Simulation summary

Task: estimate the optB88-vdW//rev-vdW-DF2 result for CCHCHCHCH(C)O adsorbed on Ru(10-11) (remark: the same calculation in rev-vdW-DF2 missed its lab check).
Answer: energy of formation from CH$_{4}$(g), H$_{2}$O(g) and H$_{2}$(g) 5.45 eV

Task: estimate the rev-vdW-DF2//r2SCAN+rVV10 result for the reaction Ru(C6H6)(chd·H)* + H2 → Ru(chd·H)(H2)* + C6H6 (with further changes of bonds) on methylated amorphous SiO2 (a model of SiOCH), with 2.8 Si-CH3 and 1.4 OH per nm², carrying the product of O-H* + Ru(C6H6)(chd) → O-Ru(C6H6)(chd·H)* (in-plane cell area 1.45 nm²) (remark: not checked against measurements; a lower path may exist; one patch of a glass that a learned potential made; the slab may have a lower form).
Answer: activation barrier from the adsorbed state 1.24 eV and apparent activation energy relative to the separated reactants 1.17 eV

Q: What does DFT (r2SCAN) give for an In atom (bonded to 5 O; 3.60 Å from the defect) at an O vacancy (charge 0; the missing O was bonded to 2 Ga and 1 Zn; nearest metals Ga at 2.1 Å, Ga at 2.4 Å, Zn at 2.6 Å, In at 3.6 Å and In at 3.6 Å) in amorphous InGaZnO4 of low density (4.75 g/cm³) (remark: such values missed their lab check, which had only other elements; a learned potential made the glass)?
A: The C_Q (e²qQ/h) of ¹¹⁵In is 284 MHz and the asymmetry parameter of the nuclear quadrupole interaction is 0.81.

Q: What does r2SCAN+rVV10 give for a free-standing (100) film of 6 cation layers cut from polar orthorhombic (Pca21) HfO2 (polar axis c, with 1 × (O added as a peroxide) on each face per 25 Å² cell) (remark: not checked against measurements)?
A: The vertical distance from cation layer 1 to cation layer 2, counted from the surface and averaged over the upper and lower faces is 2.622 Å, the vertical distance from cation layer 2 to cation layer 3, counted from the surface and averaged over the upper and lower faces is 2.630 Å and the vertical distance from cation layer 3 to cation layer 4, counted from the surface and averaged over the upper and lower faces is 2.622 Å.

Q: What does DD-RSH-CAM give for a Sn atom occupying a Ti lattice site (SnTi) in anatase (TiO$_{2}$) (remark: a charge may not be stable)?
A: The zero-phonon energy for electron capture at a centre of charge +1 is 3.33 eV, the relaxation energy for electron capture in charge state +1 is 1.48 eV, the mean phonon energy ħω for electron capture at q = +1 is 61 meV, the S (Huang–Rhys, lower bound) for e⁻ capture at q = +1 is 24.2, the classical nonradiative multiphonon (NMP) barrier for electron capture in charge state +1 is 0.57 eV and the emission peak energy for radiative electron capture in charge state +1 is 1.84 eV.

Task: estimate the optB88-vdW//r2SCAN+rVV10 result for bis(ethylbenzene)molybdenum adsorbed on a full inhibitor layer of butanethiol (bound by BuSH → C4H9S* + ½ H2; 5.9 per nm²), less one molecule per cell, on pristine Mo(110) (in-plane cell area 1.54 nm²) (remark: not checked against measurements; a structure isn't fully relaxed).
Answer: E$_{ads}$ of the molecule (negative = bound) -0.86 eV

Q: What does HSE06-D3(BJ)//r2SCAN+rVV10 give for the reaction N-H* + Mo(C6H6)2 → N-Mo(C6H6)(C6H6·H)* on β-Si$_{3}$N$_{4}$(0001) with 6.0 OH/nm² and 6.0 NH/nm² (in-plane cell area 1.50 nm²) (remark: not checked against measurements; a structure isn't fully relaxed; the path runs on past a lower product; the path was followed in a higher electronic state; the slab has a lower form)?
A: The energy of the adsorbed products relative to the separated reactants is 1.57 eV.

Task: estimate the r2SCAN on HSE06 geometries result for the Fe–In complex (Fe$_{\mathrm{i}}$–In$_{\mathrm{Si}}$) in c-Si (charge +1, spin 2, about Cs symmetry, nucleus: Si with 4 Si at 2.35 to 2.40 Å and 1 Fe at 2.74 Å, 2.74 Å from the atom with the most spin, mean of 2 alike) (remark: the isotropic part lacks core polarization).
Answer: isotropic hyperfine constant a(²⁹Si) -4.77 MHz and anisotropic ²⁹Si hyperfine constant b (A∥ = a + 2b) -1.03 MHz

Task: estimate the PBEsol ΔSCF on r2SCAN+rVV10 geometries result for a C atom (bonded to 3 H and Pt; C-Pt 2.05 Å; one of 2 alike) of intact adsorbed Pt(MeCp)Me3 on bare NiSi(010), in the setting Pnma, whose b is the shortest axis (coverage 0.89 per nm²) (remark: its lab check passed, but had no case like this; the thin slab distorts; the surface is metastable, as it has a lower form; partly dissociated, with a bond stretched by over 18%; at best metastable, as a reacted form is lower).
Answer: binding energy of the C 1s photoemission line (zero at the Fermi level, calibrated using one measured line) 283.95 eV

Task: estimate the HSE06 on r2SCAN geometries result for a Ga atom (neighbours O at 1.88, 1.89, 1.94, 1.98 and 1.99 Å; nearest metal Ga at 2.80 Å; 2.9 Å from the defect) at interstitial H (charge 0; as H on metal; nearest metals Ga at 2.1 Å, Ga at 2.2 Å, Ga at 2.9 Å, Ga at 2.9 Å and In at 3.1 Å) in amorphous In-Ga oxide (In:Ga = 1:5) (remark: a learned potential made the glass; the structure isn't a minimum in HSE06; this method's Ga and In couplings were 30 to 70% too small in two measured radicals; the isotropic part lacks core polarization; this form is never the stable one in HSE06).
Answer: isotropic ⁶⁹Ga hyperfine interaction A$_{iso}$ -24.1 MHz, smallest-magnitude principal value of the ⁶⁹Ga hyperfine tensor -23.5 MHz, intermediate-magnitude principal value of the ⁶⁹Ga hyperfine tensor -24.3 MHz and gallium-69 principal hyperfine parameter A of largest magnitude -24.5 MHz

Q: What does transition-state theory on optB88-vdW//r2SCAN+rVV10 give for the reaction O-H* + MoO2Cl2 → O-MoO2Cl* + HCl at a full inhibitor layer of hexamethyldisilazane (bound by SiMe3(NHSiMe3) + H* → SiC3H9* + SiC3H11N; 2.7 per nm²) on amorphous Al$_{2}$O$_{3}$ film surface with an areal OH density of 7.2/nm² (1.11 nm² supercell, gas pressure 10 Pa) (remark: not checked against measurements; from a constrained structure, not a true saddle; one patch of a glass that a learned potential made; the products lie above the transition state; the slab has a lower form; with estimated vibrations)?
A: The Arrhenius activation energy referenced to the adsorbed state at 400 °C is 0.54 eV, the lg(k/s⁻¹) for the reaction starting from the adsorbed state, 400 °C is 9.2 and the log10 of the probability of reaction per gas-surface collision at 400 °C is -4.4.

Task: estimate the DFT (r2SCAN) result for a near-interface Si dangling bond (Ge, O and Si back bonds) with extra H in HfO$_{2}$/SiO$_{2}$/Si$_{0.5}$Ge$_{0.5}$(001) (Si$_{0.5}$Ge$_{0.5}$ strained to Si) (0.6 Å inside Si$_{0.5}$Ge$_{0.5}$ from interface 1, the top Si$_{0.5}$Ge$_{0.5}$ (001) surface capped by SiO$_{2}$) (remark: one site in one model; shallow levels aren't counted; a lower structure may be missing).
Answer: q (E$_{VBM}$ ≤ E$_{F}$ ≤ E$_{CBM}$, Si$_{0.5}$Ge$_{0.5}$) 0.00 e